Compound; Symmetry; Case; Method; Result
intermetallic MoCu4Al; Cmmm; -; HSE06; DOS within ~0.2 eV of EF 0.347 states/eV per atom
intermetallic PtAu; P6_3/mmc; -; SG4; "DOS within ~0.2 eV of EF 0.608 states/eV per atom; Fermi velocity averaged over the Fermi surface 6.108 10⁵ m/s; free-carrier plasma energy averaged over all directions 6.689 eV; Drude plasma frequency for light polarized in the basal plane 7.113 eV; Drude plasma energy ħω_p along the c axis 5.747 eV; directionally averaged resistivity–mean free path product 8.358 10⁻¹⁶ Ω m²"
intermetallic VPt5; Cmmm; -; AM05; "DOS within ~0.2 eV of EF 1.156 states/eV per atom; spin polarization near the Fermi level 21.79 %; largest local spin magnetic moment μ_spin 0.663 μB"
SnGe4C; P3m1; -; PBEsol; "DOS within ~0.2 eV of EF 0.210 states/eV per atom; G_VRH 35.08 GPa; modulus of elasticity (Hill average) 90.07 GPa; elastic constant C11 109.6 GPa; elastic constant C12 48.72 GPa; elastic constant C13 38.92 GPa"
intermetallic Ca3Ag; P-6m2; using the Ca3Mg cell parameters; LDA (VWN); "DOS within ~0.2 eV of EF 0.871 states/eV per atom; Fermi velocity averaged over the Fermi surface 3.735 10⁵ m/s"
nickel copper antimonide NiCuSb2; P-3m1; (11-20) in-plane biaxial strain of -1%; TPSS; "DOS within ~0.2 eV of EF 0.376 states/eV per atom; Fermi velocity averaged over the Fermi surface 7.456 10⁵ m/s"
WC-type ruthenium monoboride; -; (11-20) in-plane biaxial strain of +2.4%; HLE17; "DOS within ~0.2 eV of EF 0.328 states/eV per atom; Fermi velocity averaged over the Fermi surface 5.942 10⁵ m/s"
intermetallic Ti5Ta; P-1; -; HSE06; DOS within ~0.2 eV of EF 0.862 states/eV per atom